DFT results

Compound, Space group, Functional, Position of the reflectivity dip [nm], Reflectance at the dip [%]
Y6AsP2Se3, "C2/m, monoclinic", r2SCAN, 650, 8
PtAl4B, I41/amd, r2SCAN, 660, 37
ScMn2Si2, I4/mmm, r2SCAN, 500, 46
Sc2CuGa2, P4/mbm, r2SCAN, 570, 48
Zr3PtAl3Ge2, P-62m, r2SCAN, 490, 44
Ba3Lu2O7, "I4/mmm, tetragonal", r2SCAN, 460, 2
ScTiAg4Al2, "P4/mmm, tetragonal", r2SCAN, 460, 41
LaY2Te3, "P-3m1, trigonal", r2SCAN+rVV10, 470, 9